DFT results

formula	space group	system	method	net moment [μB per atom]
LaIrCoO6	P312	-	DFT (PBEsol)	0.29
HfZrVS6	Cm	sheet, 1 layer	r2SCAN+D3(BJ)-ATM	0.11
MoCoGa	I4mm	(110)-oriented surface, 13.7 Å thin film	r2SCAN+rVV10	0.38
Rb2RhF6	P-3m1	(11-20)-oriented surface, 8.8 Å thin film	HSE06 hybrid DFT	0.11
VCr2Pt8	Immm	(001) surface, 11.5 Å film	vdW-DF2	0.50
Ni5Al	Pmmn	(010)-oriented surface, 11.1 Å thin film	HSEsol	0.51
Co2Se3	-	(0001) surface slab, ~10 Å thick, outermost Co replaced by Cr	PBEsol+SOC	0.27
Sc6SiSe5	-	(010) film, about 12 Å thick ({110} on the underlying cubic axes), with Fe for the outermost Sc	HSE06 hybrid DFT	0.51